Relaxed structures from a DFT study of Sc on Si's site at the Si core of the Lomer edge dislocation in SiC (F-43m)

They can include metastable forms and reference structures, such as a clean host or a free molecule. Learned potentials proposed many of the starting structures, and made any amorphous part.

The defect in the dipole's cell (C280ScSi279, charge -1), relaxed in r2SCAN:
560
Lattice="15.3561 -15.482 -1.5404 15.3562 15.482 1.5401 0 0 12.3218" pbc="T T T"
Si 15.317 -13.82 -0.001
C 13.916 -12.655 0
C 16.968 -12.723 0
Si 15.748 -9.401 0.001
Si 18.824 -9.434 0.004
Si 12.737 -9.325 0
Si 9.726 -9.21 -0.001
C 14.277 -8.272 0.001
C 17.312 -8.304 0.004
C 20.423 -8.332 0.006
C 8.186 -8.197 -0.002
C 11.271 -8.215 0
Si 9.73 -5.176 0.007
Si 6.664 -5.143 -0.007
Si 12.751 -5.096 0.01
Si 15.755 -5.019 0.014
Si 18.825 -4.947 0.002
Si 21.969 -4.871 0.001
Si 25.127 -4.872 0
C 8.217 -4.169 -0.007
C 11.209 -4.091 0.02
C 5.188 -4.05 -0.004
C 14.204 -3.96 0.029
C 17.225 -3.869 0.003
C 20.343 -3.787 0.001
C 26.755 -3.785 0
C 23.548 -3.685 0
Si 7.038 -1.035 0.01
Si 9.344 -1.029 0.005
Si 4.192 -0.667 -0.003
Si 12.208 -0.705 -0.008
Si 1.137 -0.578 -0.001
Si 15.246 -0.596 -0.004
Si 18.35 -0.518 -0.001
Si 28.74 -0.513 0
Si 21.547 -0.363 0
Si 25.54 -0.362 0
C 15.07 -14.905 1.54
Si 14.074 -11.568 1.54
Si 17.125 -11.632 1.54
C 18.757 -10.553 1.54
C 15.664 -10.493 1.54
C 12.676 -10.381 1.539
Si 8.184 -7.186 1.541
Si 11.272 -7.199 1.543
Si 14.292 -7.209 1.544
Si 17.329 -7.199 1.545
Si 20.429 -7.187 1.541
Si 23.544 -7.193 1.54
C 6.646 -6.169 1.536
C 9.736 -6.191 1.545
C 12.782 -6.138 1.547
C 15.798 -6.101 1.55
C 18.865 -6.068 1.542
C 21.988 -6.023 1.541
Si 8.192 -3.168 1.539
Si 5.26 -3.01 1.538
Si 11.124 -3.028 1.546
Si 14.045 -2.839 1.542
Si 17.095 -2.763 1.54
Si 20.254 -2.663 1.54
Si 26.838 -2.662 1.54
Si 23.546 -2.532 1.54
C 9.613 -2.049 1.541
C 3.936 -1.752 1.54
C 12.445 -1.772 1.544
C 15.461 -1.678 1.54
C 18.555 -1.612 1.54
C 28.534 -1.609 1.54
C 21.769 -1.477 1.54
C 25.319 -1.477 1.54
Si 10.134 1.439 1.53
Si 6.232 1.45 1.541
Si 3.052 1.602 1.539
Si 13.313 1.591 1.537
Si 16.407 1.658 1.539
Si 19.432 1.758 1.54
Si 27.649 1.757 1.54
Si 22.25 2.086 1.54
Si 24.829 2.085 1.54
C 8.164 2.438 1.543
C 4.774 2.671 1.543
C 11.585 2.658 1.538
C 14.751 2.75 1.538
C 17.807 2.827 1.54
C 20.695 3.046 1.54
C 26.384 3.045 1.54
C 23.54 3.321 1.54
Si 6.607 5.975 1.549
Si 9.748 5.959 1.543
Si 12.894 6.035 1.536
Si 15.977 6.081 1.537
Si 18.991 6.165 1.539
Si 21.999 6.275 1.539
C 8.183 7.129 1.544
C 11.298 7.138 1.541
C 14.412 7.174 1.537
C 17.451 7.216 1.538
C 20.46 7.277 1.538
Si 19.01 10.42 1.538
Si 12.919 10.539 1.54
Si 16.01 10.498 1.539
C 14.525 11.626 1.54
C 17.577 11.582 1.538
C 6.779 -2.039 1.556
Si 15.317 -13.82 3.081
C 13.915 -12.655 3.081
C 16.968 -12.723 3.08
Si 15.749 -9.404 3.08
Si 18.825 -9.436 3.077
Si 12.737 -9.329 3.081
Si 9.724 -9.212 3.081
C 14.278 -8.278 3.08
C 17.315 -8.309 3.079
C 20.423 -8.332 3.075
C 8.183 -8.201 3.081
C 11.27 -8.221 3.081
Si 6.653 -5.156 3.081
Si 9.724 -5.17 3.081
Si 12.736 -5.085 3.081
Si 15.735 -5 3.081
Si 18.818 -4.945 3.081
Si 21.966 -4.871 3.08
Si 25.125 -4.872 3.08
C 8.194 -4.176 3.081
C 5.181 -4.056 3.081
C 11.199 -4.073 3.081
C 14.166 -3.921 3.081
C 17.212 -3.862 3.081
C 20.337 -3.785 3.081
C 26.753 -3.785 3.081
C 23.545 -3.685 3.081
Si 7.042 -1.03 3.08
Si 9.341 -1.039 3.081
Si 4.186 -0.672 3.081
Si 12.191 -0.685 3.081
Si 1.133 -0.58 3.081
Si 15.242 -0.588 3.081
Si 18.348 -0.516 3.081
Si 28.738 -0.513 3.08
Si 21.546 -0.363 3.081
Si 25.539 -0.362 3.08
C 5.901 0.39 3.08
C 10.476 0.381 3.081
C 2.803 0.52 3.081
C 13.569 0.509 3.081
C 16.657 0.572 3.081
C 19.755 0.672 3.081
C 27.328 0.672 3.08
C 22.722 1.069 3.08
C 24.36 1.068 3.08
Si 8.175 3.593 3.081
Si 4.904 3.773 3.08
Si 11.458 3.763 3.08
Si 14.598 3.845 3.08
Si 17.651 3.917 3.08
Si 20.604 4.1 3.08
Si 26.476 4.097 3.08
Si 23.539 4.287 3.08
C 6.587 4.807 3.081
C 9.773 4.796 3.081
C 12.964 4.921 3.081
C 16.06 4.988 3.08
C 19.049 5.108 3.08
C 22.009 5.268 3.08
C 25.071 5.265 3.08
Si 11.299 8.285 3.08
Si 14.406 8.288 3.08
Si 17.445 8.287 3.08
Si 20.462 8.303 3.078
C 12.868 9.412 3.08
C 15.944 9.4 3.08
C 18.954 9.365 3.079
C 9.746 9.457 3.081
Si 14.644 12.728 3.08
Si 17.701 12.666 3.079
C 16.273 13.815 3.08
C 15.071 -14.906 4.621
Si 14.072 -11.569 4.622
Si 17.121 -11.632 4.621
C 15.661 -10.493 4.621
C 18.747 -10.546 4.615
C 12.675 -10.381 4.622
Si 8.184 -7.186 4.621
Si 11.272 -7.199 4.618
Si 14.292 -7.21 4.617
Si 17.33 -7.201 4.615
Si 20.431 -7.192 4.618
Si 23.541 -7.195 4.619
C 6.646 -6.169 4.626
C 9.736 -6.191 4.616
C 12.782 -6.138 4.614
C 15.798 -6.103 4.611
C 18.866 -6.071 4.618
C 21.987 -6.024 4.619
Si 8.192 -3.168 4.623
Si 5.26 -3.009 4.623
Si 11.125 -3.028 4.615
Si 14.045 -2.839 4.619
Si 17.095 -2.763 4.622
Si 20.254 -2.663 4.621
Si 26.838 -2.662 4.621
Si 23.546 -2.532 4.621
C 6.779 -2.039 4.606
C 9.613 -2.049 4.62
C 3.936 -1.752 4.621
C 12.445 -1.772 4.617
C 15.461 -1.679 4.621
C 18.555 -1.612 4.621
C 28.534 -1.609 4.621
C 21.769 -1.477 4.621
C 25.319 -1.477 4.621
Si 10.134 1.439 4.631
Si 6.232 1.45 4.62
Si 3.052 1.602 4.622
Si 13.314 1.591 4.624
Si 16.407 1.659 4.622
Si 19.432 1.758 4.621
Si 27.649 1.757 4.621
Si 22.25 2.086 4.621
Si 24.829 2.085 4.621
C 8.164 2.437 4.619
C 4.775 2.671 4.618
C 11.585 2.658 4.623
C 14.751 2.751 4.623
C 17.807 2.827 4.621
C 20.695 3.047 4.621
C 26.384 3.045 4.621
C 23.54 3.322 4.621
Si 6.607 5.975 4.612
Si 9.748 5.959 4.619
Si 12.894 6.035 4.625
Si 15.977 6.08 4.623
Si 18.991 6.165 4.621
Si 21.997 6.274 4.621
C 8.183 7.129 4.618
C 11.297 7.138 4.62
C 14.412 7.174 4.623
C 17.449 7.215 4.622
C 20.46 7.279 4.621
Si 19.001 10.414 4.621
Si 12.916 10.538 4.621
Si 16.005 10.496 4.621
C 14.521 11.625 4.621
C 17.571 11.579 4.621
Si 15.755 -5.019 6.147
C 11.209 -4.091 6.141
C 14.204 -3.961 6.132
Si 8.134 3.644 6.134
C 6.565 4.833 6.142
Si 15.316 -13.82 6.162
C 13.914 -12.656 6.162
C 16.963 -12.724 6.161
Si 15.747 -9.402 6.16
Si 18.821 -9.437 6.158
Si 12.736 -9.325 6.161
Si 9.725 -9.21 6.162
C 14.277 -8.272 6.16
C 17.312 -8.305 6.158
C 20.421 -8.335 6.158
C 8.185 -8.198 6.163
C 11.27 -8.215 6.161
Si 9.73 -5.176 6.155
Si 6.664 -5.143 6.168
Si 12.751 -5.096 6.151
Si 18.826 -4.949 6.159
Si 21.968 -4.872 6.16
Si 25.126 -4.872 6.161
C 8.217 -4.169 6.168
C 5.188 -4.05 6.166
C 17.225 -3.87 6.158
C 20.343 -3.788 6.16
C 26.754 -3.785 6.161
C 23.547 -3.686 6.161
Si 7.038 -1.034 6.151
Si 9.344 -1.029 6.156
Si 4.192 -0.667 6.164
Si 12.208 -0.705 6.169
Si 1.137 -0.578 6.162
Si 15.247 -0.596 6.165
Si 18.35 -0.517 6.162
Si 28.74 -0.513 6.161
Si 21.547 -0.363 6.161
Si 25.54 -0.362 6.161
C 5.896 0.395 6.153
C 10.446 0.403 6.194
C 2.803 0.521 6.161
C 13.565 0.503 6.164
C 16.655 0.571 6.162
C 19.755 0.673 6.161
C 27.328 0.672 6.161
C 22.721 1.069 6.161
C 24.359 1.068 6.161
Si 11.433 3.748 6.174
Si 4.892 3.785 6.151
Si 14.585 3.837 6.169
Si 17.646 3.916 6.162
Si 20.601 4.1 6.162
Si 26.475 4.097 6.162
Si 23.538 4.287 6.162
C 9.759 4.805 6.155
C 12.949 4.911 6.169
C 16.051 4.983 6.165
C 19.045 5.106 6.162
C 22.007 5.267 6.162
C 25.07 5.265 6.162
Si 11.296 8.284 6.161
Si 14.406 8.29 6.163
Si 17.445 8.288 6.163
Si 20.462 8.303 6.164
C 12.866 9.412 6.162
C 15.944 9.401 6.162
C 18.954 9.366 6.163
C 9.744 9.456 6.161
Si 14.644 12.728 6.161
Si 17.701 12.666 6.162
C 16.273 13.816 6.161
C 6.814 -2.037 7.647
C 12.572 -1.892 7.615
C 8.088 2.527 7.646
C 15.076 -14.907 7.701
Si 14.071 -11.568 7.701
Si 17.118 -11.631 7.701
C 15.659 -10.491 7.701
C 18.745 -10.547 7.701
C 12.674 -10.379 7.701
Si 8.188 -7.181 7.703
Si 11.275 -7.193 7.701
Si 14.294 -7.206 7.7
Si 17.331 -7.2 7.7
Si 20.432 -7.194 7.701
Si 23.541 -7.196 7.701
C 6.649 -6.168 7.705
C 9.741 -6.182 7.703
C 12.785 -6.13 7.699
C 15.8 -6.098 7.697
C 18.869 -6.073 7.7
C 21.988 -6.025 7.701
Si 8.217 -3.135 7.71
Si 11.164 -3.058 7.669
Si 5.301 -2.977 7.707
Si 14.117 -2.899 7.663
Si 17.116 -2.771 7.701
Si 20.262 -2.665 7.701
Si 26.841 -2.662 7.701
Si 23.549 -2.532 7.701
C 9.665 -2.008 7.718
C 3.957 -1.741 7.704
C 15.496 -1.696 7.697
C 18.57 -1.616 7.7
C 28.538 -1.608 7.701
C 21.774 -1.478 7.701
C 25.322 -1.477 7.701
Si 6.197 1.476 7.698
Si 9.883 1.518 7.7
Si 3.05 1.604 7.705
Si 13.259 1.564 7.712
Si 16.392 1.655 7.703
Si 19.426 1.757 7.701
Si 27.648 1.757 7.701
Si 22.248 2.085 7.701
Si 24.828 2.085 7.701
C 11.503 2.625 7.721
C 4.751 2.694 7.686
C 14.715 2.733 7.709
C 17.795 2.824 7.702
C 20.691 3.046 7.701
C 26.383 3.045 7.702
C 23.537 3.321 7.702
Si 6.603 5.972 7.695
Si 9.738 5.959 7.699
Si 12.889 6.035 7.705
Si 15.974 6.081 7.704
Si 18.989 6.165 7.703
Si 21.998 6.275 7.703
C 8.178 7.129 7.699
C 11.292 7.137 7.701
C 14.409 7.175 7.703
C 17.449 7.216 7.703
C 20.459 7.277 7.703
Si 19.01 10.421 7.704
Si 12.918 10.539 7.702
Si 16.01 10.499 7.703
C 14.524 11.627 7.702
C 17.577 11.583 7.704
Si 15.316 -13.82 9.241
C 13.914 -12.655 9.241
C 16.963 -12.723 9.242
Si 15.747 -9.401 9.242
Si 18.822 -9.436 9.243
Si 12.737 -9.324 9.241
Si 9.727 -9.209 9.241
C 14.277 -8.271 9.242
C 17.312 -8.304 9.242
C 20.421 -8.335 9.243
C 8.186 -8.198 9.241
C 11.271 -8.214 9.241
Si 9.735 -5.16 9.241
Si 6.666 -5.138 9.241
Si 12.755 -5.087 9.241
Si 15.755 -5.015 9.241
Si 18.829 -4.951 9.242
Si 21.97 -4.873 9.242
Si 25.127 -4.872 9.241
C 8.213 -4.159 9.241
C 11.219 -4.067 9.241
C 5.2 -4.038 9.242
C 14.203 -3.944 9.241
C 17.231 -3.872 9.241
C 20.346 -3.788 9.241
C 26.756 -3.785 9.241
C 23.549 -3.686 9.241
Si 10.174 -1.025 9.241
Si 12.416 -0.997 9.241
Sc 7.552 -0.774 9.242
Si 1.151 -0.574 9.242
Si 4.264 -0.647 9.242
Si 15.262 -0.617 9.241
Si 18.354 -0.522 9.241
Si 28.743 -0.512 9.241
Si 21.549 -0.364 9.241
Si 25.541 -0.362 9.241
C 2.821 0.513 9.242
C 5.869 0.47 9.242
C 13.53 0.46 9.241
C 9.511 0.617 9.241
C 16.652 0.567 9.241
C 19.754 0.673 9.241
C 27.329 0.672 9.241
C 22.721 1.069 9.241
C 24.359 1.068 9.241
Si 8.128 3.633 9.242
Si 4.886 3.778 9.242
Si 11.42 3.752 9.242
Si 14.576 3.838 9.242
Si 17.642 3.915 9.242
Si 20.6 4.099 9.242
Si 26.475 4.097 9.242
Si 23.538 4.287 9.242
C 6.562 4.824 9.241
C 9.748 4.806 9.242
C 12.943 4.913 9.242
C 16.046 4.982 9.242
C 19.043 5.105 9.242
C 22.007 5.267 9.242
C 25.07 5.266 9.242
Si 11.296 8.284 9.242
Si 14.407 8.291 9.242
Si 17.448 8.291 9.243
Si 20.465 8.305 9.243
C 12.867 9.412 9.242
C 15.947 9.403 9.242
C 18.959 9.37 9.244
C 9.744 9.456 9.241
Si 14.652 12.73 9.242
Si 17.72 12.676 9.244
C 16.283 13.817 9.242
C 15.071 -14.906 10.782
Si 14.072 -11.567 10.781
Si 17.121 -11.631 10.782
C 15.661 -10.491 10.782
C 18.747 -10.544 10.788
C 12.675 -10.379 10.781
Si 8.189 -7.181 10.78
Si 11.275 -7.193 10.782
Si 14.294 -7.206 10.783
Si 17.331 -7.199 10.784
Si 20.433 -7.193 10.785
Si 23.543 -7.195 10.783
C 6.65 -6.168 10.778
C 9.741 -6.182 10.78
C 12.785 -6.13 10.784
C 15.8 -6.098 10.786
C 18.869 -6.072 10.783
C 21.989 -6.025 10.783
Si 8.217 -3.136 10.773
Si 11.164 -3.058 10.814
Si 5.301 -2.977 10.776
Si 14.116 -2.899 10.819
Si 17.116 -2.77 10.782
Si 20.262 -2.665 10.782
Si 26.841 -2.662 10.781
Si 23.55 -2.532 10.781
C 6.814 -2.037 10.836
C 9.665 -2.008 10.765
C 3.957 -1.741 10.779
C 15.496 -1.696 10.785
C 18.57 -1.616 10.782
C 28.538 -1.609 10.781
C 21.774 -1.478 10.782
C 25.322 -1.477 10.781
Si 6.197 1.476 10.785
Si 9.883 1.518 10.783
Si 3.049 1.604 10.778
Si 13.259 1.564 10.771
Si 16.392 1.654 10.78
Si 19.426 1.757 10.782
Si 27.648 1.757 10.781
Si 22.248 2.085 10.782
Si 24.828 2.085 10.781
C 8.088 2.527 10.837
C 11.503 2.625 10.762
C 4.751 2.694 10.797
C 14.715 2.733 10.774
C 17.795 2.824 10.781
C 20.691 3.046 10.782
C 26.383 3.045 10.781
C 23.538 3.321 10.782
Si 6.603 5.972 10.787
Si 9.738 5.959 10.784
Si 12.89 6.035 10.779
Si 15.975 6.081 10.78
Si 18.99 6.164 10.781
Si 21.999 6.275 10.782
C 8.178 7.129 10.783
C 11.293 7.137 10.782
C 14.41 7.175 10.781
C 17.45 7.215 10.781
C 20.46 7.276 10.781
Si 19.019 10.429 10.782
Si 12.92 10.539 10.782
Si 16.014 10.501 10.782
C 14.527 11.627 10.782
C 17.583 11.585 10.782
C 12.572 -1.892 10.868
C 5.895 0.395 12.33
C 10.446 0.402 12.289
C 2.803 0.521 12.322
C 13.565 0.503 12.319
C 16.655 0.571 12.321
C 19.755 0.673 12.322
C 27.328 0.672 12.322
C 22.721 1.069 12.322
C 24.36 1.068 12.322
Si 8.134 3.644 12.349
Si 11.433 3.748 12.309
Si 4.891 3.786 12.332
Si 14.585 3.837 12.314
Si 17.646 3.915 12.32
Si 20.602 4.099 12.322
Si 26.476 4.097 12.321
Si 23.539 4.287 12.322
C 6.565 4.834 12.341
C 9.759 4.805 12.328
C 12.949 4.91 12.314
C 16.051 4.982 12.318
C 19.046 5.105 12.321
C 22.008 5.267 12.321
C 25.071 5.266 12.321
Si 11.298 8.285 12.322
Si 14.408 8.29 12.32
Si 17.449 8.291 12.32
Si 20.465 8.305 12.32
C 12.868 9.412 12.321
C 15.948 9.403 12.32
C 18.959 9.37 12.319
C 9.745 9.456 12.322
Si 14.652 12.73 12.321
Si 17.72 12.676 12.32
C 16.283 13.817 12.321
